RPA@r²SCAN gives Au2Ru2MoTa (space group Amm2) (remark: doubtful: the cell and its end members may not have kept one structure) an enthalpy of mixing ΔH_mix from the I4mm end members TaRuAu and MoRuAu of 19.75 meV atom⁻¹.